Sc₂Se₂S (space group C2/m), hole carriers by HSE06 with spin–orbit coupling => maximum power factor per unit relaxation time (PF/τ) at 300 K 4.9 ×10¹⁰ W/(m K² s), maximum power factor per unit relaxation time (PF/τ) at 600 K 13 ×10¹⁰ W/(m K² s), maximum power factor per unit relaxation time (PF/τ) at 900 K 27 ×10¹⁰ W/(m K² s)
AgAlGeS₄ (space group I4̄), n-type conduction by r2SCAN with spin–orbit coupling => maximum power factor per unit relaxation time (PF/τ) at 300 K 19 ×10¹⁰ W/(m K² s), maximum power factor per unit relaxation time (PF/τ) at 600 K 34 ×10¹⁰ W/(m K² s), maximum power factor per unit relaxation time (PF/τ) at 900 K 38 ×10¹⁰ W/(m K² s)